one-shot HSE06 on r²SCAN+rVV10 orbitals and geometries run on free-standing (100) slab of polar orthorhombic (Pca21) ZrO2 with 6 cation layers, polar c axis, 1×2 surface cell (51 Å²), unpassivated, 2 Y_Zr + 1 V_O per cell, Y in the subsurface (second) cation layer (remark: not checked against measurements; the doped film is only metastable) finished: dissolution energy of bixbyite Y2O3 with displaced host cations forming monoclinic ZrO2 = 0.508 eV per Y
one-shot HSE06 on r²SCAN+rVV10 orbitals and geometries run on vacuum-separated HfO2 (-111) slab containing 6 cation layers and constructed from the monoclinic structure (space group P21/c), bare, doped with 1 Y for Hf and 1 interstitial H per 44 Å² cell, dopants in the second cation layer (remark: not checked against measurements) finished: solution energy (taking up bixbyite Y2O3 and H2O and giving off monoclinic HfO2) = 0.357 eV per Y